{"formula": "thermal ALD of CoSi on Co/Si-terminated CoSi(100) from Co(CO)3(NO), then SiHCl3, then H2", "case": "doses: 10 Pa for 2 s then 100 Pa for 10 s then 100 Pa for 10 s, with 5 s purges", "xc": "a mean-field microkinetic model on rev-vdW-DF2 (worse than guessing on published processes)", "remark": "this model missed its lab check; growth from the precursor alone may be false; the model has no sink for the precursor's carbon, so any that stays limits growth; saturation is unsure, as dense layers rebuild the surface; self-limited growth, off the film's composition; the precursor alone deposits more if its residues can form a compound; may be a numerical spike", "net growth per cycle (GPC) of Co at 200 °C [atoms/nm²]": 20, "net growth per cycle (GPC) of Si at 200 °C [atoms/nm²]": 4.2}
{"formula": "CoSi2 thermal ALD with alternating Co2(CO)8 and SiH2Cl2 pulses, Co2(CO)8 first, on Si-terminated CoSi2(111)", "case": "doses: 10 Pa for 2 s then 100 Pa for 10 s, with 5 s purges", "xc": "a mean-field microkinetic model on rev-vdW-DF2 (worse than guessing on published processes)", "remark": "this model missed its lab check; growth from the precursor alone may be false; the model has no sink for the precursor's carbon, so any that stays limits growth; some by-products' volatility is assumed; unlimited, CVD-like growth from an endless supply of gas, with solid C favoured", "net growth per cycle (GPC) of Co at 400 °C [atoms/nm²]": 13, "net growth per cycle (GPC) of Si at 400 °C [atoms/nm²]": 22}